DFT results

Within rev-vdW-DF2, RuO adsorbed on Al-terminated RuAl(100) precovered with 20.5 O per nm² (1.07 nm² cell) (remark: this method missed its lab check on clean surfaces; the surface itself rearranges; the layer rearranges into a higher form than its reference, and a lower one may exist; the layer has a lower arrangement that the search missed; may include a further rebuilding of the surface) is found to have a formation energy E_f with respect to solid ruthenium and gaseous H2O and H2 of 1.67 eV and a shift in adsorption energy vs. the clean surface (positive if weaker) of 0.81 eV.

The magnesium interstitial (Mg_i) in ordered inverse spinel Zn2SnO4 (P4_122, no. 91) (growth conditions chosen to minimise the dopant's formation energy, Mg chemical potential -3.24 eV referenced to the element) was studied in r²SCAN with HSE06 band edges (remark: a lower state may be missing; the guest may have taken a host atom's site; not checked against measurements), where its E_form at the VBM (q = +2) equals -3.36 eV and its defect formation energy at mid-gap equals -0.09 eV.

halite-type ZnO with strontium replacing 8.33% of the host cations (zero stress, one Zn44Sr4O48 special quasirandom structure (SQS)) was studied in DFT-PBEsol (remark: not checked against measurements), where its unit-cell dimension a equals 4.364 Å.

Within PBEsol ΔSCF on r²SCAN+rVV10 geometries, a surface Co atom (bonded to H and 9 Co; level with the adsorbate-free surface's top heavy atom; one of 6 alike) beside reacted AsH3 (split into As (on Co) and 3 × H (on Co)) on bare Co(0001) (coverage 1.19 per nm²) (remark: its lab check passed, but had no case like this; its calibration, in a metal, may not carry over; other products may be lower; about the mean of a spin-split line) is found to have an E_B(Co 2p3/2) (E_F = 0, calibrated to one experimental line) of 778.18 eV.

the gas-phase reaction InH2(NiPr2) → InH2 + NiPr2 was studied in a collision-limit estimate on ωB97M-V//PBE0-D3(BJ) (remark: not checked against measurements), where its log10(k∞,max/s⁻¹) at 200 °C equals -10.0, its log10(k∞,max/s⁻¹) at 300 °C equals -5.0 and its log10(k∞,max/s⁻¹) at 400 °C equals -1.5.

Within HSE06 on r²SCAN geometries, an O atom (bonded to 1 In and 2 Ga; 2.81 Å from the defect) at an O vacancy (charge +2; the missing O was bonded to 2 In and 1 Ga; nearest metals In at 2.4 Å, Ga at 2.6 Å, Ga at 2.8 Å, In at 3.0 Å and Ga at 3.2 Å) in amorphous InGaZnO_x (In/Ga/Zn molar ratio 1/2/1) (remark: such values missed their lab check; a learned potential made the glass) is found to have a ¹⁷O quadrupolar coupling constant C_Q of 5.07 MHz.

the conversion of surface-bound CH3NC(CH3)(O)NCH3 to Me-amd and atomic oxygen adsorbates on copper (111) (Me-amd: N,N'-dimethylacetamidinate) was studied in optB88-vdW//rev-vdW-DF2 (remark: the same calculation in rev-vdW-DF2 missed its lab check), where its forward barrier E_a,fwd, referenced to the adsorbed reactant equals 0.19 eV.

An O atom (neighbours In at 2.09 Å (which has 4 O), In at 2.18 Å (5 O), In at 2.21 Å (6 O), In at 2.26 Å (5 O); 2.44 Å from the defect) at an O vacancy holding one H (charge +1; as H on metal; the missing O was bonded to 4 In; nearest metals In at 2.1 Å, In at 2.2 Å, In at 2.6 Å, In at 3.0 Å and In at 3.5 Å) in amorphous In-Zn oxide (In:Zn = 2:1) was studied in r²SCAN ΔSCF (remark: not checked against measurements; a learned potential made the glass; without the cell's charged background, about 0.2 eV higher per unit of positive charge), where its ΔE_B(O 1s) with respect to the pristine-film O average equals 0.57 eV.

A Zn atom (bonded to 3 O; to 4 O without the defect; 2.40 Å from the defect) at interstitial H (charge -1; as a hydroxyl; nearest metals Zn at 2.3 Å, Zn at 2.4 Å, In at 2.5 Å, In at 2.7 Å and In at 3.3 Å) in amorphous InGaZnO_x (In/Ga/Zn molar ratio 2/1/2) was studied in DFT (r2SCAN) (remark: such values missed their lab check; a learned potential made the glass; metals trap two of the electrons, and in HSE06 such forms are almost never as stable as charge +1; includes a lasting rearrangement of the glass), where its ⁶⁷Zn quadrupolar coupling constant C_Q equals 55.3 MHz and its EFG asymmetry parameter η equals 0.29.

Within RPBE, S substituting for Si at the (131) twin boundary in C54 TiSi2 (one solute atom per 0.73 nm², with a the shortest axis and c the longest) (remark: not checked against measurements) is found to have a Rice-Wang ΔW_sep per solute, most favorable free-surface site on either side of the fracture (< 0 embrittling) of -1.07 eV.

A Ga atom (bonded to 5 O at 1.90 to 2.02 Å) in amorphous InGaZnO4 (cooled at 3 K/ps) (defect-free, quenched sample 8) was studied in DFT (r2SCAN) (remark: such values missed their lab check; a learned potential made the glass), where its gallium-71 quadrupolar coupling C_Q equals 10.2 MHz and its EFG asymmetry parameter η equals 0.33.

An O atom (bonded to 4 Ga; 3.26 Å from the defect) at an O vacancy (charge 0; the missing O was bonded to 2 Ga; nearest metals Ga at 1.3 Å, Ga at 1.6 Å, Ga at 3.0 Å, Ga at 3.5 Å and Ga at 3.7 Å) in Ga2O3 in the amorphous state was studied in HSE06 on r²SCAN geometries (remark: such values missed their lab check; a learned potential made the glass; includes a lasting rearrangement of the glass), where its ¹⁷O quadrupolar coupling constant C_Q equals -4.49 MHz.

Interstitial ruthenium diffusion in wurtzite GaN (path: the lowest for long-range travel within one plane, charge +2) was studied in DFT (r2SCAN) (remark: a change of spin could lower the barrier; it may have changed its form; not checked against measurements), where its diffusion barrier at -1.5% volume change under isotropic (hydrostatic) strain equals 2.426 eV, its diffusion barrier at +1.5% volume change under isotropic (hydrostatic) strain equals 2.127 eV, its activation energy for migration under -2% biaxial strain in the (001) plane equals 2.301 eV, its activation energy for migration under +2% biaxial strain in the (001) plane equals 2.134 eV, its migration energy at -1% strain under uniaxial stress along [100], most favorable orientation equals 2.236 eV and its migration energy at +1% strain under uniaxial stress along [100], most favorable orientation equals 2.232 eV.

Within RPBE-D3//r²SCAN+rVV10, H2O2 on the 2×1 reconstructed Si(100) surface terminated by one H per dimer atom (coverage 0.85 per nm², reacted: split into O (on Si) and OH2 (unbound), 1 O-O and 1 O-H bonds opened and 1 O-H bond formed) (remark: not checked against measurements; other products may be lower) is found to have a reactive adsorption energy from the gas (negative if exothermic) of -4.88 eV.

Within RPBE//r²SCAN+rVV10, the reaction pyridine → C5H4N* + H* (by C-H scission) on bare W(110) surface (A = 1.13 nm² per cell) (remark: not checked against measurements) is found to have an energy change of reaction from isolated reactants to adsorbed products of -1.51 eV.

Within DD-RSH-CAM, Na on W's site in 2H-WSe2 (P63/mmc) is found to have a nearest-neighbour Na–Se distance, charge state 0 of 2.65 Å, an off-center displacement of Na (charge state 0) of 0.05 Å, a nearest-neighbour Na–Se distance, charge state -1 of 2.65 Å, an off-center displacement of Na (charge state -1) of 0.09 Å, a nearest-neighbour Na–Se distance, charge state -2 of 2.65 Å and an off-center displacement of Na (charge state -2) of 0.04 Å.

Carbon on the nitrogen site (C_N) in YAl3N4 (Cm, no. 8) (ordered alloy, substitution at a 2a site surrounded by 2 aluminum and 2 yttrium atoms, on average 1.99 Å away) was studied in G0W0@r²SCAN + r²SCAN relaxation energies (remark: the host's gap may be too narrow; not converged with the cell's size; not checked against measurements), where its (0/-) acceptor level above the valence band equals 2.30 eV.

Within HSE06 on r²SCAN geometries, a Zn atom (bonded to 5 O at 1.96 to 2.21 Å) in amorphous InGaZnO_x (In/Ga/Zn molar ratio 3/1/2) (pristine, quenched model 6) (remark: such values missed their lab check; a learned potential made the glass) is found to have a ⁶⁷Zn quadrupolar coupling constant C_Q of -19.1 MHz.

The reaction N-H* + Ru(EtCp)(dmpd) → N-Ru(dmpd)* + EtCpH (Ru(EtCp)(dmpd) = (2,4-dimethylpentadienyl)(ethylcyclopentadienyl)ruthenium) at a full inhibitor layer of acetic acid (bound by AcOH + NH2* → C2H3O2* + NH3; 4.3 per nm²), less one molecule per cell, on a-Si3N4 with an areal density of 4.3 per nm² for NH2 and 4.3 per nm² for NH (supercell area 1.16 nm², p_gas = 10 Pa) was studied in transition-state theory on rev-vdW-DF2//r²SCAN+rVV10 (remark: not checked against measurements; a spectator ligand has slipped on or left its metal; its edge-sharing tetrahedra may be unusually reactive; one patch of a glass that a learned potential made; the slab has a lower form; with estimated vibrations), where its E_a(from adsorbed state, 250 °C) in the Arrhenius rate law equals 2.96 eV, its log10 of the rate constant from the adsorbed state in s⁻¹ at 250 °C equals -16.1, its base-10 logarithm of the reverse rate coefficient in s⁻¹ at 250 °C equals 8.6 and its log10 γ (γ = reaction probability per collision) at 250 °C equals -27.3.

Barium on the hafnium site (Ba_Hf) in monoclinic HfO2 (net spin moment: 1 μB for charge -1, 0 μB for charge -2) was studied in hybrid DFT (HSE06) (remark: one charge is never the lowest (negative U)), where its generalized coordinate change ΔQ, charge states -1/-2 equals 4.78 amu^½ Å and its ΔR_max between charge states -1 and -2 equals 0.29 Å.

gaseous SiHMe3 (name: trimethylsilane) was studied in ωB97X-D3(BJ), where its net Hirshfeld charge on the Si atom equals 0.36 e, its Hirshfeld (stockholder) charge of the terminal H directly attached to the central Si equals -0.10 e and its sum of Hirshfeld atomic charges within each CH3 ligand equals -0.09 e.

Within PBE0-D3(BJ)//ωB97X-D3(BJ), the gas-phase ion-pair formation e⁻ + GeCpCl3 → GeCl3⁻ + Cp⁺ + e⁻ (remark: not checked against measurements) is found to have a thermodynamic threshold energy at 0 K of 6.98 eV.

[TeO(OH)2(H2O)] in aqueous solution (seesaw geometry, singlet state) was studied in ωB97M-V/SMD//B3LYP-D4 with 12 explicit outer waters, where its sum of IAO charges on the outer-shell water molecules equals 0.01 e.

the monoanion [PO2(OH)2]⁻ in water solution (tetrahedral shape, 2S + 1 = 1) was studied in B3LYP-D4/C-PCM with no outer waters, where its r(P-oxo) equals 1.494 Å and its d(P–OH) equals 1.624 Å.

a free pair of neutral nitrogen and aluminum atoms (for the lowest-energy unrestricted determinant found) was studied in scalar-relativistic r²SCAN, where its net number of unpaired electrons at 0.35 Å equals 0.00, its net number of unpaired electrons at 0.4 Å equals 0.00, its net number of unpaired electrons at 0.45 Å equals 0.00, its net number of unpaired electrons at 0.5 Å equals 0.00, its net number of unpaired electrons at 0.6 Å equals 0.00 and its net number of unpaired electrons at 0.7 Å equals 0.00.

Within scalar-relativistic ωB97M-V, a free pair of neutral helium and chromium atoms (lowest electronic state found, relative to the separated-atom limit) (remark: not checked against measurements) is found to have a pair potential V(r) at r = 0.25 Å of 741.6 eV, a pair potential V(r) at r = 0.3 Å of 492.6 eV, a pair potential V(r) at r = 0.35 Å of 336.6 eV, a pair potential V(r) at r = 0.4 Å of 236.5 eV, a pair potential V(r) at r = 0.45 Å of 170.7 eV and a pair potential V(r) at r = 0.5 Å of 126.6 eV.

the gas-phase reaction GaCl2(NHiPr) → GaHCl2 + HN=CMe2 was studied in CCSD(T)//PBE0-D3(BJ) (remark: not checked against measurements), where its one-step activation enthalpy at 298 K equals 148.3 kJ mol⁻¹.

Within LAK on r²SCAN geometries, an O atom (bonded to 2 In and 1 Ga; 3.90 Å from the defect) at an O vacancy (charge +2; the missing O was bonded to 1 In and 2 Ga; nearest metals Ga at 1.7 Å, Ga at 1.8 Å, In at 2.1 Å, Ga at 3.0 Å and Ga at 3.2 Å) in amorphous In-Ga-O with In:Ga = 1:1 (remark: such values missed their lab check; a learned potential made the glass) is found to have a ¹⁷O quadrupolar coupling constant C_Q of 4.40 MHz.

Within DFT (r2SCAN), wurtzite AlN with Sc on 8.33% of the cation sites ((0001) film at +1% biaxial strain, one quasi-random Al44Sc4N48 cell, single domain) (remark: not checked against measurements) is found to have a piezoelectric charge constant d33,f of a clamped film, perpendicular to the film plane of 6.34 pm/V.

a free pair of neutral xenon and lead atoms (lowest electronic state found, relative to the separated-atom limit) was studied in scalar-relativistic MP2 (remark: not checked against measurements; lacks spin-orbit coupling, which matters here), where its pair potential V(r) at r = 1.2 Å equals 171.8 eV, its pair potential V(r) at r = 1.3 Å equals 116.6 eV, its pair potential V(r) at r = 1.4 Å equals 80.61 eV, its pair potential V(r) at r = 1.5 Å equals 56.46 eV, its pair potential V(r) at r = 1.6 Å equals 39.89 eV and its pair potential V(r) at r = 1.8 Å equals 20.16 eV.

An O atom (bonded to 3 Ga and 1 Zn at 1.88 to 2.22 Å) in amorphous In-Ga-Zn oxide (In:Ga:Zn = 1:3:2) (defect-free, quenched sample 2) was studied in LAK on r²SCAN geometries (remark: such values missed their lab check; a learned potential made the glass), where its ¹⁷O quadrupolar coupling constant C_Q equals -2.87 MHz.

Within DFT (r2SCAN), calcium-doped wurtzite ZnO (8.33% of cation sites) ((0001) film, +3% epitaxial strain, one Zn44Ca4O48 SQS supercell, single-domain state) (remark: not checked against measurements) is found to have a C11 of 188 GPa, a C12 of 109 GPa, a C13 of 98 GPa, a C33 of 139 GPa and a C44 of 45 GPa.